DFT results

According to GGA-PBEsol, the (110) surface plane of CdO (cadmium oxide) (No. 225) (5.1 Å thick film) (remark: doubtful: it includes the strain energy of another functional's geometry) has a surface energy γ of 1.42 J/m^2. In experiments on CdO (Fm-3m), the mean surface energy is 0.5 J/m² (rough surface enthalpy from heat of dissolution of powder, heat of solution calorimetry).

According to GGA-PBE, the (110) surface of MoOS (F-43m) (9.8 Å film) has a surface energy γ of 0.01 J/m^2.

According to GGA-PBEsol, the (100) surface plane of Ti₂PtNiSi₂ (No. 31) (5.6 Å thick film) has a surface energy γ of 2.65 J/m^2.

According to r²SCAN, the (001) surface plane of BaCuO₂ (barium cuprate) (No. 63) (8.0 Å thick film) has a surface energy γ of 0.65 J/m^2.